Computed values

Within hybrid DFT (HSE06), tetragonal Sc-Mo-Al compound ScMo2Al4 (I4/mmm) is found to have a density of states within about 0.2 eV of the Fermi energy of 0.335 states/eV per atom.

Within DFT (LDA), tetragonal OPoSr2 (P4/nmm) is found to have a calculated band gap of 1.8 eV.

Within HSEsol, hexagonal IMgNSr (P-6m2) is found to have a calculated band gap of 2.3 eV.

Within SevenNet-0+D3(BJ) (machine-learned potential), tetragonal strontium magnesium antimonide (SrMgSb) (I4/mmm) (under 4 GPa) is found to have a volume of 27 Å³ per atom.

Within DD-RSH-CAM, monoclinic Cd2Pb2SSe3 (Pm) is found to have a calculated band gap of 1.0 eV.

Within SevenNet-l3i5 (machine-learned potential), K2SrCdBiSb (I212121) is found to have a bulk elastic modulus of 16 GPa.

monoclinic Cd4Mg2SSe4Te (C2/m) ((001) biaxial strain, ε = -2.25%) was studied in hybrid DFT (HSE06), where its calculated band gap equals 0.4 eV.

trigonal Ga3In3P4Sb2 (P3m1) (+4.5% shear deformation between [11-20] and [1-100]) was studied in GAM, where its lowest Γ-point phonon frequency excluding acoustic modes (imaginary reported as negative) equals 28.11 cm⁻¹.

Within vdW-DF-C09, hexagonal Ag-Cu-Al compound Ag4CuAl5 (P-6m2) is found to have a density of states within about 0.2 eV of the Fermi energy of 0.234 states/eV per atom.

tetragonal Mg-La-Cu compound MgLaCu (P4/nmm) was studied in optB88-vdW, where its E_form equals -0.2 eV/atom.

Within AM05, tetragonal Ni-Ag compound NiAg2 (I4/mmm) is found to have an E_form of 0.2 eV/atom.

Within HSEsol+SOC, rhombohedral Hg7S2Se3Te2 (R3m) (remark: doubtful: so small a gap may close between the k-points) is found to have a calculated band gap of 0.0 eV.

Within M08-SO, orthorhombic C4Si3Ti (Amm2) ((001) biaxial strain, ε = +2%) is found to have a calculated band gap of 4.9 eV.

orthorhombic scandium molybdenum nitride (ScMoN3) (Ama2) ((100) biaxial strain, ε = +4.5%) was studied in hybrid DFT (HSE06), where its longest N–neighbour distance in the first coordination sphere equals 1.919 angstrom and its strain perpendicular to the (100) plane equals -3.515 %.

trigonal hafnium titanium telluride (Hf2TiTe6) (P-3m1) ((0001) biaxial strain, ε = -2%) was studied in HSE06+D3(BJ), where its calculated band gap equals 0.0 eV.

Within PBEsol+U, rhombohedral gold cobalt sulfide (AuCoS2) (R-3m) is found to have a calculated band gap of 0.3 eV.